Simulation summary

Formula & Space group & System & Method & Remark & Result & experiment \\
\hline
CrTaC2 & R-3m & spins alternating (11-20) planes & DFT (PBEsol) & - & magnetization M 0.0 Bohr magnetons per atom & - \\
GaIn$_{2}$YN$_{4}$ & I4/mmm & - & r2SCAN meta-GGA & doubtful: it includes the strain energy of another functional's geometry & ΔH$_{f}$ -0.4 eV/atom & - \\
AlMo$_{2}$W & Ama2 & ε_[001] = -1.2%, uniaxial & DFT (PBEsol) & - & density of states within about 0.2 eV of the Fermi energy 0.436 states/eV per atom; energy difference ΔE with respect to the unstrained lattice 2.217 meV per atom; uniaxial stress (tension positive) -3.915 GPa & - \\
lambda-manganese dioxide & - & - & DFT (PBEsol) & - & ΔH$_{f}$ -1.7 eV/atom & MnO2 (TiO2 type): formation enthalpy -520 kJ/mol, or -1.8 eV/atom \\